compound & case & theory & remark & ΔE$_{seg}$ for the most stable segregation site, bulk Ru substitutional reference (negative = attractive) [eV] \\
\hline
Ti at the [0001] Σ13 (31$\bar{4}$0) symmetric tilt grain boundary in hcp Ru & one solute atom per 0.83 nm² & RPBE & the same calculation in r2SCAN missed its lab check & -0.79 \\